Formula; Space group; Functional; Conduction-band effective mass [m0]
Li2MnUCl8; #10; r²SCAN+U+rVV10; 18.00